First-principles data

* gas-phase dissociative ionization e⁻ + AlBr3(py) → AlBr2(py) + Br⁺ + 2 e⁻, py: pyridine: B2GP-PLYP-D3(BJ)//ωB97X-D3(BJ) (remark: not checked against measurements) thermodynamic threshold energy at 0 K 16.25 eV
* the gas-phase dissociative ionization e⁻ + GaO2 → GaO⁺ + O + 2 e⁻: ωB97M-V//ωB97X-D3(BJ) (remark: not checked against measurements; unsure, as CCSD(T) disagrees) thermodynamic threshold energy at 0 K 12.74 eV
* the gas-phase dissociative ionization e⁻ + FeI → Fe⁺ + I + 2 e⁻: B2GP-PLYP-D3(BJ)//ωB97X-D3(BJ) (remark: not checked against measurements; includes a large, rough spin-orbit shift; a ground state's spin is unsure) thermodynamic threshold energy at 0 K 9.91 eV
* F⁻ + WF₃(NH₂)⁺ ion-pair channel of gas-phase WF₄(NH₂) under electron impact: ωB97M-V//ωB97X-D3(BJ) (remark: not checked against measurements) thermodynamic threshold energy at 0 K 9.74 eV
* process GaF(OH)(g) + e⁻ → Ga(OH)(g) + F⁺(g) + 2e⁻: B2GP-PLYP-D3(BJ)//ωB97X-D3(BJ) (remark: not checked against measurements) thermodynamic threshold energy at 0 K 20.58 eV
* dissociative electron attachment to gas-phase GeH₂(SiH₃) yielding H⁻ and GeH(SiH₃): PBE0-D3(BJ)//ωB97X-D3(BJ) (remark: not checked against measurements) thermodynamic threshold energy at 0 K 1.97 eV
* the gas-phase dissociative electron attachment e⁻ + C2F5Cl → CF2Cl⁻ + CF3, parent molecule: chloropentafluoroethane: CCSD(T)//ωB97X-D3(BJ) (remark: not checked against measurements) thermodynamic threshold energy at 0 K 1.97 eV
* dissociative attachment (e + SbI → Sb⁻ + I, gas phase): CCSD(T)//ωB97X-D3(BJ) (remark: not checked against measurements) thermodynamic threshold energy at 0 K 0.92 eV
* gas-phase reaction e + Mo(C₂H₄)(CO) → CO⁺ + Mo(C₂H₄) + 2e: ωB97M-V//ωB97X-D3(BJ) (remark: not checked against measurements; a ground state's spin is unsure) thermodynamic threshold energy at 0 K 15.30 eV
* gas-phase dissociative electron attachment e⁻ + AlH2(OiPr) → AlH(OiPr)⁻ + H: r²SCAN-D4//ωB97X-D3(BJ) (remark: not checked against measurements) thermodynamic threshold energy at 0 K 2.38 eV
* the gas-phase dissociative ionization e⁻ + Ga(vinyl)3 → Ga(vinyl)2 + C2H3⁺ + 2 e⁻: ωB97M-V//ωB97X-D3(BJ) (remark: not checked against measurements) thermodynamic threshold energy at 0 K 12.10 eV
* gas-phase dissociative electron attachment e⁻ + guan → (CH3)2NC(N)NCH(CH3)2 + iPr⁻, parent molecule: the neutral radical of the N,N'-diisopropyl-2-dimethylamidoguanidinato ligand: ωB97M-V//ωB97X-D3(BJ) (remark: not checked against measurements) thermodynamic threshold energy at 0 K 3.38 eV